First-principles data

| compound | space group | case | method | result |
|---|---|---|---|---|
| YTaN2 | R-3m | (10-10) surface, 5.6 Å film | DFT-r2SCAN | vacuum work function 3.57 eV |
| Cu3ZnAl2 | Imma | Zn_Cu^{0} center (14-fold site), simulation box of 24 atoms | SOGGA | electronic density of states near the Fermi level (within about 0.4 eV) 0.213 states/eV per atom |